Simulation summary

* Mg6Ir2Rh intermetallic in P-3m1, (0001) facet, 8.4 Å film: HSE06 hybrid DFT calculated band gap 0.00 eV
* CuBSSe in Cc, (010) surface, 3.6 Å film: r2SCAN+SOC calculated band gap 1.91 eV